Cu3Au5In (space group Imm2, orthorhombic) was studied in DFT (PBEsol), where its DOS near EF (about ±0.4 eV) equals 0.316 states/eV per atom, its Γ-point frequency of the computational cell's topmost phonon branch equals 177.6 cm⁻¹ and its mixing energy relative to Cu8In and Au8In in the I4/mmm structure equals -21.34 meV/atom. The (11-20) surface of CuInS2 (space group R3m) (5.8 Å film) was studied in r2SCAN+D4, where its surface formation energy equals 0.6 J m⁻². A neutral vacant Ti site (site 1 of 3) in Ti3TaAl8 (space group Amm2, orthorhombic) (36 atoms/cell) was studied in r2SCAN meta-GGA, where its DOS near EF (about ±0.4 eV) equals 0.406 states/eV per atom. Within r2SCAN meta-GGA, substitutional Re on the Mo site (site 1 of 2) in Mo2RuSe4 (space group P-1, triclinic) (1-in-8 replacement) is found to have a unit cell dimension a of 6.690 Å, a unit-cell parameter b of 6.699 Å, a cell parameter along the c axis of 6.800 Å, an avg. dopant–NN distance (9 neighbors) of 2.592 Å and a change in average atomic volume of -0.672 %. Within DFT-LDA, Ga2AlAsTe2S (space group Cm, monoclinic) is found to have a computed energy gap of 1.2 eV. Substitutional Ga on the Sn site (next to 2 Ag, 1 Au and 3 Pd) in Pd3Au2AgSn6 (space group C2/m, monoclinic) (1-in-18 replacement) was studied in HSE06 hybrid DFT, where its substitution energy equals 0.0 eV. Within MS1, the TaSi2C3(100) surface (space group I-4m2, tetragonal) (thickness t = 6.3 Å) (remark: doubtful: it includes the strain energy of another functional's geometry) is found to have a surface formation energy of 1.8 J m⁻². Within DFT-LDA, Na3CoO2 (space group P42/mnm, tetragonal) is found to have a largest atomic spin magnetic moment of 1.742 Bohr magnetons.